Crystal  Case  Theory  Summed spin population Σρ(Al) [electrons]  Summed spin population Σρ(Cr) [electrons]  Summed spin population Σρ(N) [electrons]
wurtzite aluminum nitride  chromium incorporated on the aluminum sublattice (Cr$_{\mathrm{Al}}$), charge state -1, S = 2, approximately C_3v symmetry  hybrid DFT (HSE06)  0.17  3.58  0.25